{"compound": "Ga3Al2N2P3", "space_group": "I-4m2", "system": "neutral Ga interstitial, 50-atom cell, from the pure elements", "method": "r2SCAN+SOC", "remark": "doubtful: it includes the strain energy of another functional's geometry", "E_f [eV]": 2.59}
{"compound": "Zr4GaSnC2", "space_group": "P-6m2", "system": "neutral Zr-on-Ga antisite, 32-atom cell, from the pure elements", "method": "MACE-MPA-0 (machine-learned potential)", "E_f [eV]": 1.38}
{"compound": "Sr2CaAl9", "space_group": "R-3m", "system": "neutral Al vacancy (site 3 of 3), 48-atom cell, from the pure elements", "method": "BLYP", "remark": "doubtful: it includes the strain energy of another functional's geometry", "E_f [eV]": 0.53}
{"compound": "CsH6AsC2Se2", "space_group": "C2/c", "system": "neutral As vacancy, 48-atom cell, from the pure elements", "method": "PET-OMat-S (machine-learned potential)", "E_f [eV]": 1.28}
{"compound": "In4Ag9", "space_group": "P-43m", "system": "V_Ag[0] (site 5 of 6), 52-atom supercell, Ag-rich conditions", "method": "r2SCAN+D4", "remark": "doubtful", "E_f [eV]": 0.55}
{"compound": "InBiZnS4", "space_group": "Imma", "system": "V_Zn[0], 28-atom supercell, referenced to the pure elements", "method": "r²SCAN", "E_f [eV]": 2.94}
{"compound": "GaHf2C", "space_group": "R3m", "system": "Ga_C[0], 28-atom supercell, referenced to the pure elements", "method": "GGA-PBEsol", "E_f [eV]": 4.47}
{"compound": "Tl3Sr5", "space_group": "Fmmm", "system": "V_Sr[0] (site 1 of 3), 32-atom supercell, Tl-rich conditions", "method": "PET-MAD-S 1.6 (machine-learned potential)", "E_f [eV]": 0.74}
{"compound": "FeMn2Ge3", "space_group": "Cmmm", "system": "V_Ge[0] (site 1 of 2), 36-atom supercell, referenced to the pure elements", "method": "DFT-LDA", "remark": "doubtful: it includes the strain energy of another functional's geometry", "E_f [eV]": 3.39}
{"compound": "Ni2RhTa", "space_group": "Amm2", "system": "C_i[0], 32-atom supercell, referenced to the pure elements", "method": "N12", "remark": "doubtful: it includes the strain energy of another functional's geometry", "E_f [eV]": 1.27}
{"compound": "PdPt14W", "space_group": "P4/mmm", "system": "W_Pt[0] (site 2 of 5), 32-atom supercell, referenced to the pure elements", "method": "optB86b-vdW", "remark": "doubtful: it includes the strain energy of another functional's geometry", "E_f [eV]": -0.24}
{"compound": "MoRu7Co2", "space_group": "Cm", "system": "neutral Co vacancy (site 1 of 2), 30-atom cell, from the pure elements", "method": "optPBE-vdW", "remark": "doubtful: it includes the strain energy of another functional's geometry", "E_f [eV]": 2.16}
{"compound": "MoTiW2Se8", "space_group": "Pmm2", "system": "W_i[0], 24-atom supercell, referenced to the pure elements", "method": "r2SCAN+rVV10", "remark": "doubtful: the cells may differ in a second way, such as a distortion that only some of them made, so their differences needn't come from the stated change", "E_f [eV]": 2.54}
{"compound": "Pt4VSSe9", "space_group": "P3m1", "system": "v_Pt[0] (site 3 of 4), 45-atom supercell, referenced to the pure elements", "method": "r2SCAN+D3(BJ)", "E_f [eV]": 3.47}
{"compound": "Cd2Pb2S3Te", "space_group": "Pm", "system": "Te_S[0] (site 2 of 3), 32-atom supercell, referenced to the pure elements", "method": "r²SCAN", "E_f [eV]": 0.62}
{"compound": "Ti2Mg2CaO7", "space_group": "Imm2", "system": "Ti_i[0], 24-atom supercell, referenced to the pure elements", "method": "GGA-PBEsol", "E_f [eV]": 0.96}
{"compound": "double perovskite TaGaSr2O6", "space_group": "Fm-3m", "system": "V_O[0], 40-atom supercell, referenced to the pure elements", "method": "r²SCAN", "E_f [eV]": 5.84}
{"compound": "MgScAu2", "space_group": "Fm-3m", "system": "neutral Mg-on-Au antisite, 64-atom cell, from the pure elements", "method": "DFT-LDA", "remark": "doubtful: it includes the strain energy of another functional's geometry", "E_f [eV]": 1.02}
{"compound": "Ga4Pt3RuY2", "space_group": "P-4m2", "system": "V_Ru[0], 40-atom supercell, referenced to the pure elements", "method": "GGA-PBEsol", "E_f [eV]": 0.28}
{"compound": "Zn3CdBe4Te8", "space_group": "P3m1", "system": "V_Be[0] (site 1 of 4), 48-atom supercell, referenced to the pure elements", "method": "SevenNet-l3i5 (machine-learned potential)", "E_f [eV]": 1.22}
{"compound": "Ga9Zn3Sr", "space_group": "P-1", "system": "V_Ga[0] (next to 8 Ga, 2 Sr and 2 Zn), 26-atom supercell, referenced to the pure elements", "method": "WC", "remark": "doubtful: it includes the strain energy of another functional's geometry", "E_f [eV]": 0.30}
{"compound": "ZrSnO3", "space_group": "R-3", "system": "V_O[0], 40-atom supercell, referenced to the pure elements", "method": "MACE-MPA-0 (machine-learned potential)", "remark": "doubtful: it includes the strain energy of another functional's geometry", "E_f [eV]": 4.68}
{"compound": "Zn3Cd5Se8", "space_group": "P3m1", "system": "V_Se[0] (site 4 of 8), 48-atom supercell, referenced to the pure elements", "method": "r²SCAN", "E_f [eV]": 2.82}
{"compound": "HfSrO3", "space_group": "R-3c", "system": "V_Hf[0], 30-atom supercell, referenced to the pure elements", "method": "SevenNet-0 (machine-learned potential)", "remark": "doubtful: the cell's symmetry or starting geometry may have kept it from a lower structure", "E_f [eV]": 16.34}